Calculated properties

Within r²SCAN, cleavage along the (111) plane of lead monoselenide (Fm-3m, cubic) (cleaved between atomic layers 1.78 Å apart, one surface Se-terminated and the other Pb-terminated) (remark: on a k-mesh that may miss the band edges) is found to have a calculated band gap at a rigid opening of 0.15 Å of 0.82 eV, a calculated band gap at a rigid opening of 0.3 Å of 0.85 eV, a calculated band gap at a rigid opening of 0.45 Å of 0.85 eV, a calculated band gap at a rigid opening of 0.6 Å of 0.77 eV, a calculated band gap at a rigid opening of 0.8 Å of 0.63 eV and a calculated band gap at a rigid opening of 0.96 Å of 0.49 eV.